At the r2SCAN level, intermetallic YPt2Cu3 (P6/mmm) shows a plasma frequency of 4.74 eV, a rms Fermi velocity of 7.20 ×10⁵ m/s, a resistivity times mean free path of 16.9 ×10⁻¹⁶ Ω m², a lowest plasma frequency of 4.20 eV, a highest plasma frequency of 5.68 eV and a resistivity times mean free path along best axis of 12.4 ×10⁻¹⁶ Ω m². At the r2SCAN+rVV10 level, Bi3Te2Se2 (C2/m) shows a plasma frequency of 3.84 eV, a rms Fermi velocity of 7.00 ×10⁵ m/s, a resistivity times mean free path of 25.8 ×10⁻¹⁶ Ω m², a lowest plasma frequency of 2.36 eV, a highest plasma frequency of 5.13 eV and a resistivity times mean free path along best axis of 16.3 ×10⁻¹⁶ Ω m². According to r2SCAN, Mg3PdGa12 (P4/mmm) has a plasma frequency of 7.85 eV, a rms Fermi velocity of 10.8 ×10⁵ m/s, a resistivity times mean free path of 9.06 ×10⁻¹⁶ Ω m², a lowest plasma frequency of 7.11 eV, a highest plasma frequency of 8.20 eV and a resistivity times mean free path along best axis of 8.46 ×10⁻¹⁶ Ω m². According to r2SCAN, CaRu6As4 (P-6m2) has a plasma frequency of 3.07 eV, a rms Fermi velocity of 3.53 ×10⁵ m/s, a resistivity times mean free path of 19.3 ×10⁻¹⁶ Ω m², a lowest plasma frequency of 2.61 eV, a highest plasma frequency of 3.83 eV and a resistivity times mean free path along best axis of 12.2 ×10⁻¹⁶ Ω m².